Compound	Space group	Functional	Result
stannite Cu2HgGeS4	I-42m	PET-MAD-S 1.6 (machine-learned potential)	direction-averaged lattice contribution to the thermal conductivity at 300 K 1.688 W/m-K; in-plane (⊥ c) lattice thermal conductivity at 300 K 1.883 W/m-K; lattice thermal conductivity κ$_L$ along c at 300 K 1.299 W/m-K; Tr(κ$_L$)/3 at 300 K with zero isotopic mass variance 1.700 W/m-K
LaAg2Ga2	I4/mmm	PBEsol	bulk resistivity × MFP, basal plane 14.60 10⁻¹⁶ Ω m²; (ρλ)_c 8.739 10⁻¹⁶ Ω m²; Poisson's ratio ν$_H$ in the Hill approximation 0.331; speed of sound (longitudinal, polycrystalline) 4.058 km s⁻¹; S-wave velocity of the polycrystalline material 2.039 km s⁻¹; θ$_D$ from elastic constants 249.1 K